Computed values

Task: estimate the DFT-r2SCAN result for CaMgTe4 (space group P21/c).
Answer: mean Mg–neighbor distance (6 nearest neighbors) 2.982 angstrom and mean Ca–neighbor distance (6 nearest neighbors) 3.182 angstrom

Q: What does DFT-PBE give for CaMgTi4O8 (space group Amm2)?
A: The mean Mg–neighbor distance (6 nearest neighbors) is 2.208 angstrom.

Task: estimate the DFT-PBEsol result for high-temperature clinoenstatite (magnesium metasilicate) (space group C2/c).
Answer: mean Mg–neighbor distance (6 nearest neighbors) 2.108 angstrom

Q: What does DFT-PBE give for clinoenstatite-type magnesium metagermanate?
A: The mean Mg–neighbor distance (6 nearest neighbors) is 2.119 angstrom.

Q: What does DFT-PBEsol give for MgZnBi4O12 (space group Pm)?
A: The mean Mg–neighbor distance (6 nearest neighbors) is 2.127 angstrom and the mean Zn–neighbor distance (6 nearest neighbors) is 2.127 angstrom.

Q: What does DFT-PBE give for Mg$_{2}$Cd$_{3}$ZnO$_{6}$ (space group C2/m)?
A: The mean Mg–neighbor distance (6 nearest neighbors) is 2.170 angstrom and the mean Cd–neighbor distance (6 nearest neighbors) is 2.362 angstrom.

Task: estimate the DFT-r2SCAN result for Mg$_{3}$Al$_{2}$N$_{4}$ (space group C2/c).
Answer: mean Mg–neighbor distance (6 nearest neighbors) 2.283 angstrom